DFT results

HSE06 hybrid DFT gives TaBe2 (Fd-3m) (r2SCAN structure) a ballistic-limit conductance per cross-sectional area, current crossing the (001) plane of 0.428 ×10¹⁵ S/m², a ballistic-limit conductance per cross-sectional area, current crossing the (110) plane of 0.442 ×10¹⁵ S/m² and a ballistic-limit conductance per cross-sectional area, current crossing the (111) plane of 0.454 ×10¹⁵ S/m².
HSE06 hybrid DFT gives ZrNbP (Pnma, no. 62) (r²SCAN meta-GGA geometry, axes labelled c, a, b from longest to shortest) a ballistic-limit conductance per cross-sectional area, current crossing the (001) plane of 0.375 ×10¹⁵ S/m², a ballistic-limit conductance per cross-sectional area, current crossing the (100) plane of 0.388 ×10¹⁵ S/m², a ballistic-limit conductance per cross-sectional area, current crossing the (010) plane of 0.318 ×10¹⁵ S/m², a ballistic-limit conductance per cross-sectional area, current crossing the (110) plane of 0.337 ×10¹⁵ S/m², a ballistic-limit conductance per cross-sectional area, current crossing the (101) plane of 0.385 ×10¹⁵ S/m² and a ballistic-limit conductance per cross-sectional area, current crossing the (011) plane of 0.327 ×10¹⁵ S/m².
r²SCAN with spin–orbit coupling predicts that Cu3Al (Pmmn) (with the a axis shorter than b) (remark: not checked against measurements) has a ballistic-limit conductance per cross-sectional area, current crossing the (001) plane of 0.931 ×10¹⁵ S/m², a ballistic-limit conductance per cross-sectional area, current crossing the (100) plane of 1.05 ×10¹⁵ S/m², a ballistic-limit conductance per cross-sectional area, current crossing the (010) plane of 0.938 ×10¹⁵ S/m², a ballistic-limit conductance per cross-sectional area, current crossing the (110) plane of 0.997 ×10¹⁵ S/m², a ballistic-limit conductance per cross-sectional area, current crossing the (101) plane of 1.01 ×10¹⁵ S/m² and a ballistic-limit conductance per cross-sectional area, current crossing the (011) plane of 0.956 ×10¹⁵ S/m².
r²SCAN with spin–orbit coupling gives LaNi (Cmcm, no. 63) (crystal structure from r2SCAN, cell edges a, c, b in order of increasing length) a ballistic-limit conductance per cross-sectional area, current crossing the (001) plane of 0.740 ×10¹⁵ S/m², a ballistic-limit conductance per cross-sectional area, current crossing the (100) plane of 0.611 ×10¹⁵ S/m², a ballistic-limit conductance per cross-sectional area, current crossing the (010) plane of 0.438 ×10¹⁵ S/m², a ballistic-limit conductance per cross-sectional area, current crossing the (110) plane of 0.600 ×10¹⁵ S/m², a ballistic-limit conductance per cross-sectional area, current crossing the (101) plane of 0.708 ×10¹⁵ S/m² and a ballistic-limit conductance per cross-sectional area, current crossing the (011) plane of 0.706 ×10¹⁵ S/m².
DFT (PBEsol) predicts that D024 HfPd3 (P63/mmc) (r2SCAN structure) has a ballistic-limit conductance per cross-sectional area, current crossing the (0001) plane of 0.247 ×10¹⁵ S/m², a ballistic-limit conductance per cross-sectional area, current crossing the (101̄0) plane of 0.172 ×10¹⁵ S/m², a ballistic-limit conductance per cross-sectional area, current crossing the (112̄0) plane of 0.169 ×10¹⁵ S/m² and a ballistic-limit conductance per cross-sectional area, current crossing the (101̄1) plane of 0.183 ×10¹⁵ S/m².
r²SCAN with spin–orbit coupling gives Mo₂RuB₂ (Pnnm, no. 58) (relaxed using the r2SCAN functional, c the shortest axis and b the longest) a ballistic-limit conductance per cross-sectional area, current crossing the (111) plane of 0.687 ×10¹⁵ S/m².
LAK predicts that LuAlSi (Cmcm, no. 63) (crystal structure from r2SCAN, cell edges a, c, b in order of increasing length) has a ballistic-limit conductance per cross-sectional area, current crossing the (001) plane of 0.371 ×10¹⁵ S/m², a ballistic-limit conductance per cross-sectional area, current crossing the (100) plane of 0.531 ×10¹⁵ S/m², a ballistic-limit conductance per cross-sectional area, current crossing the (010) plane of 0.288 ×10¹⁵ S/m², a ballistic-limit conductance per cross-sectional area, current crossing the (110) plane of 0.504 ×10¹⁵ S/m², a ballistic-limit conductance per cross-sectional area, current crossing the (101) plane of 0.474 ×10¹⁵ S/m² and a ballistic-limit conductance per cross-sectional area, current crossing the (011) plane of 0.363 ×10¹⁵ S/m².
r²SCAN with spin–orbit coupling gives TlCu2Te2 (I4/mmm) (r2SCAN structure) a ballistic-limit conductance per cross-sectional area, current crossing the (001) plane of 0.116 ×10¹⁵ S/m², a ballistic-limit conductance per cross-sectional area, current crossing the (100) plane of 0.344 ×10¹⁵ S/m², a ballistic-limit conductance per cross-sectional area, current crossing the (110) plane of 0.355 ×10¹⁵ S/m², a ballistic-limit conductance per cross-sectional area, current crossing the (101) plane of 0.334 ×10¹⁵ S/m² and a ballistic-limit conductance per cross-sectional area, current crossing the (111) plane of 0.351 ×10¹⁵ S/m².
r2SCAN meta-GGA predicts that NiAs-type rhodium monotelluride (remark: not checked against measurements) has a ballistic-limit conductance per cross-sectional area, current crossing the (0001) plane of 0.902 ×10¹⁵ S/m², a ballistic-limit conductance per cross-sectional area, current crossing the (101̄0) plane of 0.654 ×10¹⁵ S/m², a ballistic-limit conductance per cross-sectional area, current crossing the (112̄0) plane of 0.669 ×10¹⁵ S/m², a ballistic-limit conductance per cross-sectional area, current crossing the (101̄1) plane of 0.708 ×10¹⁵ S/m² and an orientation-averaged ballistic conductance per unit area of 0.725 ×10¹⁵ S/m².
LAK predicts that TaIr (Pmma) (r2SCAN structure, axes b < c < a) has a ballistic-limit conductance per cross-sectional area, current crossing the (111) plane of 0.963 ×10¹⁵ S/m².
LAK gives Ca₂Pd₂Ag (Immm, no. 71) (r2SCAN-optimized geometry with lattice parameters a < b < c) a ballistic-limit conductance per cross-sectional area, current crossing the (001) plane of 0.365 ×10¹⁵ S/m², a ballistic-limit conductance per cross-sectional area, current crossing the (100) plane of 0.438 ×10¹⁵ S/m², a ballistic-limit conductance per cross-sectional area, current crossing the (010) plane of 0.458 ×10¹⁵ S/m², a ballistic-limit conductance per cross-sectional area, current crossing the (110) plane of 0.456 ×10¹⁵ S/m², a ballistic-limit conductance per cross-sectional area, current crossing the (101) plane of 0.452 ×10¹⁵ S/m² and a ballistic-limit conductance per cross-sectional area, current crossing the (011) plane of 0.440 ×10¹⁵ S/m².
LAK predicts that TiNi₂Cu (Pmmn, no. 59) (with b the longer of the a and b axes) (remark: not checked against measurements) has a ballistic-limit conductance per cross-sectional area, current crossing the (001) plane of 0.440 ×10¹⁵ S/m², a ballistic-limit conductance per cross-sectional area, current crossing the (100) plane of 0.774 ×10¹⁵ S/m², a ballistic-limit conductance per cross-sectional area, current crossing the (010) plane of 0.725 ×10¹⁵ S/m², a ballistic-limit conductance per cross-sectional area, current crossing the (110) plane of 0.703 ×10¹⁵ S/m², a ballistic-limit conductance per cross-sectional area, current crossing the (101) plane of 0.625 ×10¹⁵ S/m² and a ballistic-limit conductance per cross-sectional area, current crossing the (011) plane of 0.551 ×10¹⁵ S/m².
LAK gives LiLaBi₂ (P4/nmm, no. 129) (r²SCAN geometry) (remark: without dispersion, so weakly bound layers or chains may lie too far apart) a ballistic-limit conductance per cross-sectional area, current crossing the (001) plane of 0.0988 ×10¹⁵ S/m², a ballistic-limit conductance per cross-sectional area, current crossing the (100) plane of 0.380 ×10¹⁵ S/m², a ballistic-limit conductance per cross-sectional area, current crossing the (110) plane of 0.334 ×10¹⁵ S/m², a ballistic-limit conductance per cross-sectional area, current crossing the (101) plane of 0.355 ×10¹⁵ S/m² and a ballistic-limit conductance per cross-sectional area, current crossing the (111) plane of 0.323 ×10¹⁵ S/m².
HSE06 hybrid DFT predicts that NiRhAs (P4/nmm, no. 129) (r²SCAN geometry) has a ballistic-limit conductance per cross-sectional area, current crossing the (001) plane of 0.211 ×10¹⁵ S/m², a ballistic-limit conductance per cross-sectional area, current crossing the (100) plane of 0.272 ×10¹⁵ S/m², a ballistic-limit conductance per cross-sectional area, current crossing the (110) plane of 0.250 ×10¹⁵ S/m², a ballistic-limit conductance per cross-sectional area, current crossing the (101) plane of 0.252 ×10¹⁵ S/m² and a ballistic-limit conductance per cross-sectional area, current crossing the (111) plane of 0.244 ×10¹⁵ S/m².
r²SCAN with spin–orbit coupling predicts that Y₃Ru (Pnma, no. 62) (relaxed using the r2SCAN functional, c the shortest axis and b the longest) has a ballistic-limit conductance per cross-sectional area, current crossing the (111) plane of 0.203 ×10¹⁵ S/m².
DFT (PBEsol) gives B27 titanium monosilicide (r2SCAN-relaxed structure, b < c < a) a ballistic-limit conductance per cross-sectional area, current crossing the (111) plane of 0.253 ×10¹⁵ S/m².
r²SCAN with spin–orbit coupling predicts that post-perovskite NaIrO₃ (crystal structure from r2SCAN, cell edges a, c, b in order of increasing length) has a ballistic-limit conductance per cross-sectional area, current crossing the (001) plane of 0.301 ×10¹⁵ S/m², a ballistic-limit conductance per cross-sectional area, current crossing the (100) plane of 0.505 ×10¹⁵ S/m², a ballistic-limit conductance per cross-sectional area, current crossing the (010) plane of 0.0411 ×10¹⁵ S/m², a ballistic-limit conductance per cross-sectional area, current crossing the (110) plane of 0.484 ×10¹⁵ S/m², a ballistic-limit conductance per cross-sectional area, current crossing the (101) plane of 0.496 ×10¹⁵ S/m² and a ballistic-limit conductance per cross-sectional area, current crossing the (011) plane of 0.250 ×10¹⁵ S/m².
r²SCAN with spin–orbit coupling gives AgCdSb (F4̄3m, no. 216) (r²SCAN geometry) (remark: without dispersion, so weakly bound layers or chains may lie too far apart) a ballistic-limit conductance per cross-sectional area, current crossing the (001) plane of 0.355 ×10¹⁵ S/m², a ballistic-limit conductance per cross-sectional area, current crossing the (110) plane of 0.384 ×10¹⁵ S/m² and a ballistic-limit conductance per cross-sectional area, current crossing the (111) plane of 0.395 ×10¹⁵ S/m².
LAK predicts that delta-AuSn (P63/mmc) (remark: not checked against measurements) has a ballistic-limit conductance per cross-sectional area, current crossing the (0001) plane of 0.684 ×10¹⁵ S/m², a ballistic-limit conductance per cross-sectional area, current crossing the (101̄0) plane of 0.688 ×10¹⁵ S/m², a ballistic-limit conductance per cross-sectional area, current crossing the (112̄0) plane of 0.700 ×10¹⁵ S/m², a ballistic-limit conductance per cross-sectional area, current crossing the (101̄1) plane of 0.664 ×10¹⁵ S/m² and an orientation-averaged ballistic conductance per unit area of 0.670 ×10¹⁵ S/m².
DFT (PBEsol) gives La₂CuGe₆ (Amm2, no. 38) (r²SCAN meta-GGA geometry, axes labelled c, a, b from longest to shortest) a ballistic-limit conductance per cross-sectional area, current crossing the (001) plane of 0.182 ×10¹⁵ S/m², a ballistic-limit conductance per cross-sectional area, current crossing the (100) plane of 0.334 ×10¹⁵ S/m², a ballistic-limit conductance per cross-sectional area, current crossing the (010) plane of 0.361 ×10¹⁵ S/m², a ballistic-limit conductance per cross-sectional area, current crossing the (110) plane of 0.329 ×10¹⁵ S/m², a ballistic-limit conductance per cross-sectional area, current crossing the (101) plane of 0.331 ×10¹⁵ S/m² and a ballistic-limit conductance per cross-sectional area, current crossing the (011) plane of 0.357 ×10¹⁵ S/m².
LAK predicts that YNi₄P₂ (P4₂/mnm, no. 136) (r²SCAN geometry) has a ballistic-limit conductance per cross-sectional area, current crossing the (001) plane of 0.521 ×10¹⁵ S/m², a ballistic-limit conductance per cross-sectional area, current crossing the (100) plane of 0.413 ×10¹⁵ S/m², a ballistic-limit conductance per cross-sectional area, current crossing the (110) plane of 0.433 ×10¹⁵ S/m², a ballistic-limit conductance per cross-sectional area, current crossing the (101) plane of 0.504 ×10¹⁵ S/m² and a ballistic-limit conductance per cross-sectional area, current crossing the (111) plane of 0.490 ×10¹⁵ S/m².
DFT (PBEsol) gives CaRhIn₄ (Pmma, no. 51) (r2SCAN-relaxed structure, b < c < a) a ballistic-limit conductance per cross-sectional area, current crossing the (111) plane of 0.296 ×10¹⁵ S/m².
LAK gives La₂Ni₃ (Cmce, no. 64) (crystal structure from r2SCAN, cell edges a, c, b in order of increasing length) a ballistic-limit conductance per cross-sectional area, current crossing the (111) plane of 0.459 ×10¹⁵ S/m².
LAK gives TiSnSb (Fddd, no. 70) (r2SCAN-optimized geometry with lattice parameters a < b < c) a ballistic-limit conductance per cross-sectional area, current crossing the (111) plane of 0.374 ×10¹⁵ S/m².
DFT (PBEsol) predicts that Li4Ba3Sb4 (Immm) (r2SCAN structure, axes a < b < c) (remark: without dispersion, so weakly bound layers or chains may lie too far apart; it has a gap, or nearly one, in some functional, so may be no metal) has a ballistic-limit conductance per cross-sectional area, current crossing the (111) plane of 0.0639 ×10¹⁵ S/m².
HSE06 hybrid DFT predicts that Mg₂TiIr₅B₂ (P4/mbm, no. 127) (r²SCAN geometry) has a ballistic-limit conductance per cross-sectional area, current crossing the (001) plane of 0.428 ×10¹⁵ S/m², a ballistic-limit conductance per cross-sectional area, current crossing the (100) plane of 0.271 ×10¹⁵ S/m², a ballistic-limit conductance per cross-sectional area, current crossing the (110) plane of 0.255 ×10¹⁵ S/m², a ballistic-limit conductance per cross-sectional area, current crossing the (101) plane of 0.418 ×10¹⁵ S/m² and a ballistic-limit conductance per cross-sectional area, current crossing the (111) plane of 0.412 ×10¹⁵ S/m².
DFT (PBEsol) predicts that Mg3Ir (P63cm) (r2SCAN structure) has a ballistic-limit conductance per cross-sectional area, current crossing the (0001) plane of 0.429 ×10¹⁵ S/m², a ballistic-limit conductance per cross-sectional area, current crossing the (101̄0) plane of 0.417 ×10¹⁵ S/m², a ballistic-limit conductance per cross-sectional area, current crossing the (112̄0) plane of 0.421 ×10¹⁵ S/m² and a ballistic-limit conductance per cross-sectional area, current crossing the (101̄1) plane of 0.465 ×10¹⁵ S/m².
DFT (PBEsol) predicts that Ni5Ga3 (Cmmm) (r2SCAN structure, axes c < a < b) has a ballistic-limit conductance per cross-sectional area, current crossing the (111) plane of 0.586 ×10¹⁵ S/m².
LAK predicts that YNi2 (Fd-3m) (r2SCAN structure) has a ballistic-limit conductance per cross-sectional area, current crossing the (001) plane of 0.327 ×10¹⁵ S/m², a ballistic-limit conductance per cross-sectional area, current crossing the (110) plane of 0.340 ×10¹⁵ S/m² and a ballistic-limit conductance per cross-sectional area, current crossing the (111) plane of 0.346 ×10¹⁵ S/m².
DFT (PBEsol) gives NbNiTe₅ (Cmcm, no. 63) (r2SCAN-optimized geometry with lattice parameters a < b < c) (remark: without dispersion, so weakly bound layers or chains may lie too far apart) a ballistic-limit conductance per cross-sectional area, current crossing the (111) plane of 0.275 ×10¹⁵ S/m².
r2SCAN meta-GGA gives LuCoC2 (Amm2) (r2SCAN structure, axes a < b < c) a ballistic-limit conductance per cross-sectional area, current crossing the (111) plane of 0.392 ×10¹⁵ S/m².
LAK gives Lu₂Ir₃Si₅ (Ibam, no. 72) (relaxed using the r2SCAN functional, c the shortest axis and b the longest) a ballistic-limit conductance per cross-sectional area, current crossing the (001) plane of 0.292 ×10¹⁵ S/m², a ballistic-limit conductance per cross-sectional area, current crossing the (100) plane of 0.224 ×10¹⁵ S/m², a ballistic-limit conductance per cross-sectional area, current crossing the (010) plane of 0.242 ×10¹⁵ S/m², a ballistic-limit conductance per cross-sectional area, current crossing the (110) plane of 0.245 ×10¹⁵ S/m², a ballistic-limit conductance per cross-sectional area, current crossing the (101) plane of 0.282 ×10¹⁵ S/m² and a ballistic-limit conductance per cross-sectional area, current crossing the (011) plane of 0.279 ×10¹⁵ S/m².